Simulation summary

Task: estimate the PBE0 result for monoclinic Sr3CaSe8 in P2 (remark: doubtful: it includes the strain energy of another functional's geometry).
Answer: ΔH_mix relative to SrSe2 (C2/c) and CaSe2 (C2/c) 3.720 meV/atom